* W4CoAl7 (space group Imm2), on the lattice of Ti4CoAl7: DFT-LDA density of states within about 0.4 eV of the Fermi level 0.727 states/eV per atom
* β-Ag2Te (space group P21/c), ε_biax = +0.8% in the (010) plane: DFT (PBE) (remark: doubtful) density of states within about 0.4 eV of the Fermi level 0.081 states/eV per atom
* NiPtAg2Cu4 (space group P4/mmm): PW91 density of states within about 0.4 eV of the Fermi level 0.407 states/eV per atom
* ReMoS4 (space group P-3m1): DFT (PBE) density of states within about 0.4 eV of the Fermi level 0.463 states/eV per atom
* TiWN2 (space group P3m1): DFT-LDA density of states within about 0.4 eV of the Fermi level 0.372 states/eV per atom
* WNb2SnS8 (space group C2/m): DFT (PBE) density of states within about 0.4 eV of the Fermi level 0.385 states/eV per atom
* Ta2Nb2VMoN6 (space group P-6): DFT (PBE) density of states within about 0.4 eV of the Fermi level 0.365 states/eV per atom
* WVMo2O8 (space group Pmmm): DFT (PBEsol) density of states within about 0.4 eV of the Fermi level 0.508 states/eV per atom
* Ta6NbC7 (space group R-3m): r2SCAN meta-GGA density of states within about 0.4 eV of the Fermi level 0.306 states/eV per atom
* Y2Pt8GaAl (space group Cmmm): r2SCAN meta-GGA density of states within about 0.4 eV of the Fermi level 0.359 states/eV per atom
* Ge5SnSiC5 (space group Pm), +1% uniaxial strain along [010]: r2SCAN meta-GGA density of states within about 0.4 eV of the Fermi level 0.122 states/eV per atom
* CuZn2O3 (space group P63mc): PBE+D3(BJ) (remark: doubtful) density of states within about 0.4 eV of the Fermi level 0.490 states/eV per atom
* ReWMo2S8 (space group P-6m2): optB88-vdW density of states within about 0.4 eV of the Fermi level 0.251 states/eV per atom
* Sr2TiRuO6 (space group P4/mbm): r2SCAN meta-GGA density of states within about 0.4 eV of the Fermi level 0.154 states/eV per atom, spin polarisation near the Fermi level -85.92 %, largest spin moment on one atom 1.466 μB
* TaW2MoS8 (space group Pmm2), uniaxial strain ε = -2% along [100]: GFN1-xTB (tight binding) density of states within about 0.4 eV of the Fermi level 0.363 states/eV per atom, energy relative to the unstrained cell 3.948 meV/atom, uniaxial stress, positive in tension -3.909 GPa
* Pb3Zr2Te7 (space group I4/mmm): r2SCAN meta-GGA density of states within about 0.4 eV of the Fermi level 0.349 states/eV per atom